Computed values

KNaBaSnO4 (space group P-1) was studied in LAK (remark: doubtful: it includes the strain energy of another functional's geometry), where its formation energy equals -2.01 eV/atom.
Within HSE06, Sr2TiSnO6 (space group Fm-3m) (remark: doubtful: it includes the strain energy of another functional's geometry) is found to have an energy of mixing from SrTiO3 and SrSnO3 in the Pm-3m structure of -1.794 meV/atom.
In substituting for Zr in HfZrSe3Te (space group Pm) (1 in 4) was studied in optB88-vdW (remark: doubtful), where its density of states within about 0.4 eV of the Fermi level equals 0.191 states/eV per atom.
Pb substituting for In in GaInN2 (space group P3m1) (sublattice concentration 1/9) was studied in LDA, where its lattice constant a equals 3.327 Å, its lattice constant c equals 5.492 Å, its mean distance from the doped site to its 4 nearest neighbours equals 2.180 Å and its change in volume per atom equals 1.237 %.